MgCdZnO3 [Cm], point defect Li_Zn, substitution level 1/6 by DFT-PBEsol -> lattice constant a 11.05 Å, lattice constant b 3.296 Å, lattice constant c 4.733 Å, mean distance from the doped site to its 4 nearest neighbours 1.999 Å, change in volume per atom -0.560 %
Y4HfZrO10 [Amm2], point defect Sc_Y (site 1 of 2), substitution level 1/8 by DFT-PBE -> lattice constant a 10.88 Å, lattice constant b 4.095 Å, lattice constant c 11.15 Å, mean distance from the doped site to its 6 nearest neighbours 2.193 Å, change in volume per atom -1.584 %
Pb2ZrTiO6 [P4mm] by DFT-PBEsol -> lattice constant a 3.989 Å, lattice constant c 8.438 Å
ZrTi3Si3Ge [Pm] by DFT-PBE -> lattice constant a 5.129 Å, lattice constant b 3.716 Å, lattice constant c 6.717 Å
titanium disulfide [I-42d] by DFT-PBEsol -> lattice constant a 5.371 Å, lattice constant c 9.973 Å, density 2.585 g/cm³, mean distance to the nearest neighbour 2.262 Å, shortest distance between two atoms 2.262 Å [measured: TiS2 (hexagonal, P-3m1): density = 3.22 g/cm³]
Si4GeC3 [P-43m], point defect N_C, substitution level 1/12 by DFT-PBEsol -> lattice constant a 4.646 Å, mean distance from the doped site to its 4 nearest neighbours 1.978 Å, change in volume per atom -0.547 %
Ga2Al3P2As3 [Cm] by DFT-PBEsol -> lattice constant a 13.10 Å, lattice constant b 3.951 Å, lattice constant c 9.672 Å, β of the conventional cell 119.5 °
SnSi3O8 [Immm], point defect Ag_Si (6-fold site), substitution level 1/12 by DFT-PBE -> lattice constant a 5.730 Å, lattice constant b 6.215 Å, lattice constant c 6.370 Å, mean distance from the doped site to its 6 nearest neighbours 2.050 Å, change in volume per atom 3.122 %
TiTaSi4 [F222] by DFT-PBE -> lattice constant a 4.819 Å, lattice constant b 8.335 Å, lattice constant c 8.645 Å, density 6.526 g/cm³, mean distance to the nearest neighbour 2.553 Å, shortest distance between two atoms 2.533 Å
MgZn2-type ScFe2, point defect Cu_Fe (site 1 of 2), 12.5% Cu doping by DFT-PBEsol -> lattice constant a 4.820 Å, lattice constant c 8.025 Å, mean distance from the doped site to its 6 nearest neighbours 2.488 Å, change in volume per atom 1.153 %
Ge5SiN8 [I-4], point defect Ga_Ge (site 2 of 2), substitution level 1/10 by DFT-r2SCAN -> lattice constant a 6.796 Å, lattice constant c 6.718 Å, mean distance from the doped site to its 4 nearest neighbours 1.913 Å, change in volume per atom 0.846 %
InAlNSb [R3m] by DFT-PBE -> lattice constant a 3.944 Å, lattice constant c 19.84 Å
SnHgSeTe [Pm], point defect In_Hg (next to 1 Se and 5 Te), doped at 1 in 8, biaxially strained by -1.6% in the (100) plane (tetragonal {100}) by rVV10 -> lattice constant a 4.429 Å, lattice constant b 4.261 Å, lattice constant c 12.33 Å, mean distance from the doped site to its 6 nearest neighbours 3.059 Å, change in volume per atom -0.016 %
silver selenide [Cmcm] by DFT-PBEsol -> lattice constant a 4.604 Å, lattice constant b 7.764 Å, lattice constant c 7.275 Å, density 7.528 g/cm³, mean distance to the nearest neighbour 2.533 Å, shortest distance between two atoms 2.501 Å [measured: Ag2Se (α, orthorhombic, P212121): density = 8.25 g/cm³ (pycnometric)]
In6AlP2As5 [Cm], point defect Pb_In (site 1 of 6), 16.7% Pb doping by DFT-PBEsol -> lattice constant a 18.62 Å, lattice constant b 4.237 Å, lattice constant c 10.47 Å, mean distance from the doped site to its 4 nearest neighbours 2.764 Å, change in volume per atom 3.178 %
Pb3ZrTi2O9 [P4mm] by DFT-PBE -> lattice constant a 3.916 Å, lattice constant c 14.13 Å